Calculations on rock-salt ZrN (space group Fm-3m) with GGA-PBEsol yield a D_calc of 7.41 g/cm3, an E_hull (compound itself excluded from the hull) of -97 meV atom⁻¹ and a Fermi-level density of states of 0.33 per eV per atom. Experiment gives it a density of 7.32 g/cm³ (fcc). With r2SCAN+rVV10, we obtain for SrTa2O6 (space group Pm-3) a D_calc of 7.39 g/cm3, an E_hull (compound itself excluded from the hull) of 73 meV atom⁻¹ and a cohesive energy per atom of 7.24 eV/atom. Calculations on Ge3TeSe2 (space group Cm) with r2SCAN+D4 yield a D_calc of 5.58 g/cm3 and an E_hull (compound itself excluded from the hull) of 47 meV atom⁻¹. With r2SCAN+rVV10, we obtain for Cs2InCl5 (space group Pnma) a D_calc of 3.72 g/cm3, an E_hull (compound itself excluded from the hull) of 3 meV atom⁻¹ and a cohesive energy per atom of 3.34 eV/atom. With r2SCAN+rVV10, we obtain for Ag4Sn3Se8 (space group R-3m) a D_calc of 6.41 g/cm3, an E_hull (compound itself excluded from the hull) of 27 meV atom⁻¹, a cohesive energy per atom of 3.27 eV/atom and a Fermi-level density of states of 0.21 per eV per atom. Calculations on Mn7C3 (space group Pnma) with r2SCAN meta-GGA yield a D_calc of 6.83 g/cm3, an E_hull (compound itself excluded from the hull) of 86 meV atom⁻¹, a cohesive energy per atom of 4.54 eV/atom and a Fermi-level density of states of 0.51 per eV per atom. Measurements on Mn7C3 (Pnma) find a density of 7.35 g/cm³ (X-ray density). Calculations on Sc3RhO6 (space group Ia-3) with r2SCAN meta-GGA yield a D_calc of 4.77 g/cm3, an E_hull (compound itself excluded from the hull) of 24 meV atom⁻¹ and a cohesive energy per atom of 6.55 eV/atom. Calculations on CaCu2Si (space group P6_3/mmc) with r2SCAN meta-GGA yield a D_calc of 4.57 g/cm3, an E_hull (compound itself excluded from the hull) of -2 meV atom⁻¹, a cohesive energy per atom of 3.98 eV/atom and a Fermi-level density of states of 0.30 per eV per atom. With r2SCAN+rVV10, we obtain for CrB-type NbB (space group Cmcm) a D_calc of 7.58 g/cm3, an E_hull (compound itself excluded from the hull) of -49 meV atom⁻¹, a cohesive energy per atom of 7.40 eV/atom and a Fermi-level density of states of 0.23 per eV per atom. In experiments on NbB (Cmcm), the density is 7.6 g/cm³ (orthorhombic, calculated from the unit cell). With r2SCAN+rVV10, we obtain for Mg2Zn3Se5 (space group I-4m2) a D_calc of 4.45 g/cm3, an E_hull (compound itself excluded from the hull) of 22 meV atom⁻¹ and a cohesive energy per atom of 3.27 eV/atom. With r2SCAN meta-GGA, we obtain for WMoB (space group Fmmm) a D_calc of 13.18 g/cm3, an E_hull (compound itself excluded from the hull) of 49 meV atom⁻¹, a cohesive energy per atom of 6.90 eV/atom and a Fermi-level density of states of 0.61 per eV per atom. With r2SCAN meta-GGA, we obtain for ScNiSn (space group Pnma) a D_calc of 6.84 g/cm3, an E_hull (compound itself excluded from the hull) of -2 meV atom⁻¹, a cohesive energy per atom of 4.63 eV/atom and a Fermi-level density of states of 0.45 per eV per atom. Calculations on CsLaZnTe3 (space group Cmcm) with r2SCAN meta-GGA yield a D_calc of 5.02 g/cm3, an E_hull (compound itself excluded from the hull) of -4 meV atom⁻¹ and a cohesive energy per atom of 3.52 eV/atom. In experiments on it, the density is 5.248 g/cm³ (orthorhombic, 153 K, calculated from X-ray cell). Calculations on SrMg2Sb2 (space group P-3m1) with r2SCAN+rVV10 yield a D_calc of 4.20 g/cm3, an E_hull (compound itself excluded from the hull) of -121 meV atom⁻¹ and a cohesive energy per atom of 3.17 eV/atom. Measurements on it find a density of 4.2 g/cm³ (Al2CaSi2 type, X-ray density). Calculations on Zn4TeSe3 (space group P-43m) with r2SCAN+rVV10 yield a D_calc of 5.46 g/cm3, an E_hull (compound itself excluded from the hull) of 20 meV atom⁻¹ and a cohesive energy per atom of 2.90 eV/atom. With r2SCAN meta-GGA, we obtain for Nb4NiBi2 (space group I4/mcm) a D_calc of 10.12 g/cm3, a cohesive energy per atom of 5.07 eV/atom and a Fermi-level density of states of 0.88 per eV per atom. With r2SCAN meta-GGA, we obtain for In3GaAl8P12 (space group P1) a D_calc of 3.20 g/cm3, an E_hull (compound itself excluded from the hull) of 6 meV atom⁻¹ and a cohesive energy per atom of 3.94 eV/atom. Calculations on LiTaSiO5 (space group P2_1/c) with r2SCAN meta-GGA yield a D_calc of 5.15 g/cm3, an E_hull (compound itself excluded from the hull) of -12 meV atom⁻¹ and a cohesive energy per atom of 6.54 eV/atom. With r2SCAN meta-GGA, we obtain for Ba5ZnIr4O18 (space group P1) a D_calc of 6.96 g/cm3 and a cohesive energy per atom of 4.98 eV/atom. Calculations on Pt3Ge2 (space group Pnma) with r2SCAN meta-GGA yield a D_calc of 15.06 g/cm3, an E_hull (compound itself excluded from the hull) of 5 meV atom⁻¹, a cohesive energy per atom of 5.40 eV/atom and a Fermi-level density of states of 0.30 per eV per atom. Calculations on alpha-NaFeO2-type KBiS2 with r2SCAN+rVV10 yield a D_calc of 4.84 g/cm3, an E_hull (compound itself excluded from the hull) of -74 meV atom⁻¹ and a cohesive energy per atom of 3.36 eV/atom. Calculations on AlTiN2 (space group P4/mmm) with r2SCAN meta-GGA yield a D_calc of 4.74 g/cm3, an E_hull (compound itself excluded from the hull) of 267 meV atom⁻¹, a cohesive energy per atom of 5.98 eV/atom and a Fermi-level density of states of 0.25 per eV per atom. With r2SCAN meta-GGA, we obtain for WNiP2 (space group P63/mmc) a D_calc of 9.42 g/cm3, an E_hull (compound itself excluded from the hull) of -46 meV atom⁻¹, a cohesive energy per atom of 5.35 eV/atom and a Fermi-level density of states of 0.24 per eV per atom. Calculations on Mg2HgTe3 (space group Imm2) with r2SCAN+rVV10 yield a D_calc of 5.17 g/cm3, an E_hull (compound itself excluded from the hull) of 12 meV atom⁻¹ and a cohesive energy per atom of 2.71 eV/atom.